With r²SCAN, we obtain for Be2Zn4Se2Te3S [Cm, no. 8] an electron band mass of 0.17 mₑ.
Calculations on SrPbN2 [I-42d, no. 122] with GGA-PBEsol yield an electron band mass of 0.17 mₑ.
Calculations on Sc3InAl2N6 [P3m1, no. 156] with r²SCAN yield an electron band mass of 0.46 mₑ.
With GGA-PBEsol, we obtain for LuZr2NbO8 [I-4, no. 82] an electron band mass of 1.94 mₑ.